Sn4CaSe5 (Immm, #71) by r2SCAN with spin–orbit coupling (remark: The undoped crystal's own electrons and holes change the coefficient by 10 μV/K or more up to 10¹⁸ per cm³ at 300 K, up to 10¹⁹ at 600 K and up to 10¹⁹ at 900 K, and the second set's often at heavier doping and lower temperature too. Those values hang on the gap, and on giving electrons and holes the same relaxation time. r2SCAN usually makes a gap too narrow. HSE06 gives these bands a gap of 0.23 eV) → S_undoped(300 K) with DOS scattering 201 uV/K, S_undoped(600 K) with DOS scattering 126 uV/K, S_undoped(900 K) with DOS scattering 91 uV/K